Simulation summary

At the r2SCAN level, BaMo2P3O12 (space group R-3c) shows a spin wave stiffness of 91 meV Å² and an exchange stiffness of 0.71 pJ/m.
At the HSE06 level, AlCu2Cl6 (space group Ibam) shows a theoretical band gap of 0.28 eV.
According to a dielectric-dependent hybrid with spin–orbit coupling, the interface of La0.5Y0.5ScO3 with La0.5Y0.5Al0.75Lu0.25O3, (001) orientation, at the in-plane lattice constant of SrTiO3 has a hole barrier from the first layer into the second of 0.083 eV.
At the r2SCAN with spin–orbit coupling level, Ir5Sc2SiB2 (space group P4/mbm) (remark: The undoped crystal's own electrons and holes change the coefficient by 10 μV/K or more up to 10²¹ per cm³ at 300 K, up to 10²¹ at 600 K and up to 10²¹ at 900 K, and the second set's often at heavier doping and lower temperature too. Those values, of which some even have their sign reversed, hang on the overlap, and on giving electrons and holes the same relaxation time. r2SCAN can close a real gap. HSE06 gives these bands no gap) shows a undoped Seebeck coefficient (a, 300 K) of -9 μV/K.
According to r2SCAN, ZnRhBa (space group P4/nmm) has a plasma frequency of 2.26 eV, a rms Fermi velocity of 3.53 ×10⁵ m/s, a resistivity times mean free path of 38.0 ×10⁻¹⁶ Ω m², a lowest plasma frequency of 1.99 eV, a highest plasma frequency of 2.38 eV and a resistivity times mean free path along best axis of 36.8 ×10⁻¹⁶ Ω m².
According to r2SCAN with spin–orbit coupling, Ni3La (space group R-3m) has a magnetic anisotropy constant of -0.047 MJ/m³ and a magnetic anisotropy energy of -0.0066 meV per magnetic atom.
At the r2SCAN level, Cd2MgO3 (space group Cc) shows a rms displacement along one axis at 298 K (Mg) of 0.090 Å, a rms displacement along one axis at 298 K (Cd) of 0.105 Å and a rms displacement along one axis at 298 K (O) of 0.100 Å.
According to r2SCAN, AuTi2Si2 (space group P4/mbm) has a quadrupole coupling size (Au) of 57.7 MHz, a highest NQR line (Au) of 28.9 MHz and a field gradient's asymmetry (Si) of 0.18.
At the r2SCAN+rVV10 level, C9H5N (space group P-1) shows a mean Bader charge (H) of 0.10 e.
According to r2SCAN with spin–orbit coupling, Pt4NiCo3 (space group I4/mmm) has an orbital moments (spins along c, Pt) of 0.089 μB, an orbital moments (spins along a, Ni) of 0.035 μB and an orbital moments (spins along a, Pt) of 0.093 μB.
According to r2SCAN, Ba9Al4 (space group I4/m) has a field gradient Vzz (Al) of -0.75 ×10²¹ V/m², a field gradient's asymmetry (Al) of 0.74, a quadrupole coupling size (Al) of 2.65 MHz and a highest NQR line (Al) of 0.731 MHz.
At the r2SCAN+rVV10 level, the Mössbauer signal from 197Au nuclei in Au6KRb3S5 (space group P31m) shows a quadrupole splitting (Au) of -5.65 mm/s, a field gradient Vzz (Au) of -53.2 ×10²¹ V/m² and a field gradient's asymmetry (Au) of 0.11.
According to r2SCAN+rVV10, Rb3KAu2Bi2 (space group Pm) has a quadrupole coupling size (Au) of 586 MHz and a highest NQR line (Au) of 293 MHz.
According to r2SCAN with spin–orbit coupling, CuFeZr2 (space group P4/mmm) has an orbital moments (spins along c, Zr) of -0.017 μB, an orbital moments (spins along a, Zr) of -0.014 μB and an orbital moments (spins along a, Fe) of 0.035 μB.
At the GW (G₀W₀@r2SCAN) level, SnTi3O7 (space group P21/m) shows a theoretical band gap of 2.87 eV.
At the r2SCAN level, Mn2CoNi2PtAl2 (space group P-4m2) shows a universal anisotropy index of 1.8.
According to GW (G₀W₀@r2SCAN), chalcopyrite CuAlSe2 (space group I-42d) has a theoretical least direct gap of 2.48 eV, a theoretical band gap with spin-orbit coupling of 2.46 eV and a theoretical least direct gap with spin-orbit coupling of 2.46 eV. Experimentally, it has a band gap of 2.7 eV (chalcopyrite, 298 K) and a band gap of 2.7 eV.
According to r2SCAN with spin–orbit coupling, mobile electrons in Ge4Se3S (space group P-1) (remark: The undoped crystal's own electrons and holes change the coefficient by 10 μV/K or more up to 10¹⁸ per cm³ at 900 K, and the second set's often at heavier doping and lower temperature too. Those values hang on the gap, and on giving electrons and holes the same relaxation time. r2SCAN usually makes a gap too narrow. HSE06 gives these bands a gap of 1.43 eV) has a highest power factor over relaxation time (900 K) of 95 ×10¹⁰ W/(m K² s).
According to r2SCAN with spin–orbit coupling, Ga2Pt2Ni5 (space group C2/m) has an orbital moments (spins along [1 0 0.82], Pt) of 0.032 μB, an orbital moments (spins along [1 0 0.82], Ga) of -0.003 μB, an orbital moments (spins along [−0.07 0 1], Pt) of 0.038 μB and an orbital moments (spins along [−0.07 0 1], Ga) of -0.001 μB.
At the HSE06 with spin–orbit coupling level, MnAgO4 (space group P21/c) shows a undoped conductivity over relaxation time (best conducting, 600 K) of 2.5e-05 ×10¹⁸ per Ω m s, a undoped conductivity over relaxation time (second, 600 K) of 1.1e-05 ×10¹⁸ per Ω m s and a undoped conductivity over relaxation time (third, 600 K) of 3.4e-06 ×10¹⁸ per Ω m s.
According to r2SCAN+rVV10 with HSE06 band edges, RbErS2(10-14) covered by PbSe(110) (remark: 4f levels left out; this method missed its lab check) has a conduction offset (film less substrate) of -1.67 eV.
According to r2SCAN, Ni4Mg5Sc9 (space group P4/mmm) has a mean Bader charge (Mg) of 0.06 e.
At the r2SCAN level, Cu4PtPd3 (space group P4/mmm) shows a field gradient Vzz (Pt) of 1.72 ×10²¹ V/m² and a field gradient's asymmetry (Pt) of 0.00.
At the r2SCAN level, the Mössbauer signal from 197Au nuclei in AuMn2N (space group P63/mmc) shows a quadrupole splitting (Au) of -0.77 mm/s, a field gradient Vzz (Au) of -6.50 ×10²¹ V/m² and a field gradient's asymmetry (Au) of 0.88.